r2SCAN+rVV10 gives the reaction SiH3CH3(g) → SiH3* + CH3* (dissociative adsorption; SiH3 goes to the Si rest atom and CH3 to the Si adatom) at an adatom and the nearest rest atom (bare Si and bare Si) on clean Si(111)-2×2 with adatoms (1.54 nm² cell) a length of the new Si-Si bond in the product of 2.35 Å and a final length of the C-Si bond formed in the reaction of 1.87 angstrom.